First-principles data

formula	symmetry	system	method	result
YNbSi	I4/mmm, No. 139	(001) facet, 15.5 Å film	vdW-DF-C09	density of states N(E) averaged over approximately E_F ± 0.2 eV 0.871 states/eV per atom
Zr2Nb2CN3	R3m	-	HSE06	computed bandgap 0.00 eV